{"formula": "Cd2STe", "sg": "Pmn21, #31", "case": "at a pressure of 2 GPa", "xc": "LDA", "computed direct gap E_g,dir [eV]": 0.370}